Computed values

calcium-intercalated graphite (CaC6), holes; r²SCAN + SOC (remark: The undoped crystal's own electrons and holes change the coefficient by 10 μV/K or more up to 10²¹ per cm³ at 300 K, up to 10²¹ at 600 K and up to 10²¹ at 900 K, and the second set's often at heavier doping and lower temperature too. Those values, of which some even have their sign reversed, hang on the overlap, and on giving electrons and holes the same relaxation time. r2SCAN can close a real gap. HSE06 gives these bands no gap); absolute Seebeck coefficient S(T = 900 K) at doping level N = 1e+18 cm⁻³ -5 uV/K; absolute Seebeck coefficient S(T = 900 K) at doping level N = 1e+19 cm⁻³ -5 uV/K; absolute Seebeck coefficient S(T = 900 K) at doping level N = 1e+20 cm⁻³ -5 uV/K; absolute Seebeck coefficient S(T = 900 K) at doping level N = 1e+21 cm⁻³ -5 uV/K
chalcopyrite CuGaTe2 (space group I-42d); r²SCAN + SOC (remark: The undoped crystal's own electrons and holes change the coefficient by 10 μV/K or more up to 10¹⁹ per cm³ at 900 K, and the second set's often at heavier doping and lower temperature too. Those values hang on the gap, and on giving electrons and holes the same relaxation time. r2SCAN usually makes a gap too narrow. HSE06 gives these bands a gap of 1.18 eV); S_undoped(600 K) -258 uV/K; S_undoped(900 K) -152 uV/K